Formula, Symmetry, Functional, Remark, Heat of formation [eV atom⁻¹]
rhombohedral AlScLu2O6, "R3, no. 146", DFT-PBEsol, -, -3.41
hexagonal Pd10LaNa, "P6/mmm, no. 191", optB88-vdW, doubtful: it includes the strain energy of another functional's geometry, -0.28
tetragonal ordered Mg0.2Cd0.8S, "I-4, no. 82", PET-MAD-S 1.6 (machine-learned potential), -, -1.00
orthorhombic Al2Au3Co3, "Fmmm, no. 69", DFT-PBEsol, -, -0.13